Calculated properties

According to LDA, CdCu2GeSe3Te in Cm has a formation energy of -0.3 eV atom⁻¹. At the HSE06 level, SnRuIrTi in I-4m2 shows a formation energy of -0.8 eV atom⁻¹. According to r2SCAN, Y3CdN in Pmmm has a formation energy of -0.9 eV atom⁻¹. According to LDA, InGa3PBi3 in Amm2 (remark: doubtful: it includes the strain energy of another functional's geometry) has a formation energy of 0.1 eV atom⁻¹. According to r2SCAN, In7As2Sb5 in R3m has a formation energy of -0.3 eV atom⁻¹. At the vdW-DF level, TaRhCu2 in I4/mmm shows a formation energy of -0.1 eV atom⁻¹. At the HSE06 level, Ti5Sc in P-62m shows a formation energy of 0.0 eV atom⁻¹. At the optB88-vdW level, AlGa3N3Sb in R3m (remark: doubtful: it includes the strain energy of another functional's geometry) shows a formation energy of -0.2 eV atom⁻¹. According to SCAN+rVV10, Al4Sc3Ge2 in P-62m has a formation energy of -0.6 eV atom⁻¹. At the BLYP level, MgLa2InN in P4/mmm (remark: doubtful: it includes the strain energy of another functional's geometry) shows a formation energy of -0.8 eV atom⁻¹. At the LDA level, Hf2CS in R3m shows a formation energy of -1.6 eV atom⁻¹. At the MACE-MPA-0 (machine-learned potential) level, NiPrB2 in Amm2 (remark: not the ground state; doubtful: it relaxed to a cell whose proportions differ from the given one's by over 8%) shows a formation energy of -0.3 eV atom⁻¹.